compound, space group, case, method, result
lithium scandium chloride LiScCl₄, #10, -, "r2SCAN+rVV10 with independent particles and HSE06's gap, where absorption reaches 1 per μm", photon energy at α = 1 × 10⁴ cm⁻¹ 4.64 eV
LiNSeTi, #59, -, r2SCAN+rVV10, E_f -1.57 eV atom⁻¹
CCl₂Hf₂In₃, #164, "wavelength: 633, thickness: 10", r2SCAN+rVV10, colour coordinate b* 3; C* value in CIELAB colour space 3; flat-surface solar absorptance 27 %; visible light transmittance of a film 10 nm thick 45 %; width of the energy window where the principal components of Re ε differ in sign 1.46 eV; polarization contrast in reflectance at 633 nm 52 points
Ba-La-In compound BaLaIn₂, #139, -, r2SCAN, average volume per atom 33.1 Å³ per atom
ILaSi, #164, -, r2SCAN, magnetic moment 0.00 Bohr magnetons per atom
FIn₂N₃Zn₂, #115, -, r2SCAN+rVV10, E_f -0.57 eV atom⁻¹
Cl₂Cs₂F₄Ge, #139, -, HSE06, theoretical energy band gap 6.04 eV
strontium magnesium arsenide SrMg₂As₂, #164, -, r2SCAN, theoretical min. direct gap 2.23 eV
AsGaTe₂Zn₂, #44, -, r2SCAN, ε_elec from r2SCAN 9.56
GeAs2S, Pmmn, -, r2SCAN+D4, magnetic moment 0.00 Bohr magnetons per atom
BSeZr₂, #194, -, PBEsol, ρ(300 K) for 8 nm × 8 nm wire 36.1 micro-ohm cm
chromium aluminum boride Cr₄AlB₄, #71, -, "PBEsol, at 300 K with vibrations", mean atomic volume at T = 300 K from the PBEsol functional with lattice vibrations 8.84 Å³ per atom